Computed values

We ran r2SCAN's bands fitted to HSE06's (with spin-orbit coupling) on α-SnS [Pnma] (temperature: 300, bands: hse06, carriers: holes, doping: 19) and found that its band gap of the bands used, in HSE06 with spin-orbit coupling is 1.16 eV.
When NaThS₂ (101̄4) [R3̄m, No. 166] is calculated with r2SCAN+rVV10, the surface energy is 0.63 J/m2.
We ran r2SCAN+rVV10 on chalcopyrite CdSiAs₂ [I4̄2d, No. 122] and found that its hole mass in the heaviest direction is 0.45 mₑ, its holes' distance to the next band at their edge is 0.29 eV, its holes' least distance to the next band, among the states near their edge is 0.21 eV and its distance from the holes' edge to the other spin's is 0.00 eV.
We ran r2SCAN, for the best-conducting or the mean polarisation on BiIn₂GaO₅ [P6̄m2, No. 187] and found that its photon energy at which transitions between bands give an ε2 of 1 for the best-conducting or the mean polarisation is 2.11 eV and its energy of the lowest plasmon for the best-conducting or the mean polarisation is 2.02 eV.
When BeB₂S₄ [I4̄, No. 82] is calculated with HSE06 hybrid DFT, the computed least direct gap is 3.31 eV.
When ordered Cd₀.₅Zn₀.₅Sb [P2₁2₁2₁, No. 19] (temperature: 300) is calculated with r2SCAN+rVV10, the lattice thermal conductivity in its best direction at 300 K by the Boltzmann equation in r2SCAN is 1.23 W/(m K), the mean lattice thermal conductivity with one isotope of each element at 300 K by the Boltzmann equation in r2SCAN is 1.13 W/(m K), the share of the heat-carrying phonons' scattering that is by four-phonon collisions at 300 K by the Boltzmann equation in r2SCAN is 11.0 %, the free path beyond which half of the heat is carried at 300 K by the Boltzmann equation in r2SCAN is 76.9 nm, the lattice thermal conductivity along a at 300 K by the Boltzmann equation in r2SCAN is 0.98 W/(m K) and the lattice thermal conductivity along b at 300 K by the Boltzmann equation in r2SCAN is 1.16 W/(m K).
When MgBeS2 [Pna21] (temperature: 300) is calculated with r2SCAN+rVV10, the lattice thermal conductivity in its best direction at 300 K by the Boltzmann equation in r2SCAN is 20.65 W/(m K), the mean lattice thermal conductivity with one isotope of each element at 300 K by the Boltzmann equation in r2SCAN is 19.38 W/(m K), the share of the heat-carrying phonons' scattering that is by four-phonon collisions at 300 K by the Boltzmann equation in r2SCAN is 5.9 %, the free path beyond which half of the heat is carried at 300 K by the Boltzmann equation in r2SCAN is 108.8 nm, the lattice thermal conductivity along a at 300 K by the Boltzmann equation in r2SCAN is 18.09 W/(m K) and the lattice thermal conductivity along b at 300 K by the Boltzmann equation in r2SCAN is 20.65 W/(m K).
We ran r2SCAN meta-GGA on V₆FeSi [Pm3̄, No. 200] and found that its formation energy is -0.28 eV/atom.